Simulation summary

rev-vdW-DF2 predicts that Pb4S2SeTe (Pm) (remark: doubtful) has a CBM effective mass of 0.45 m_0.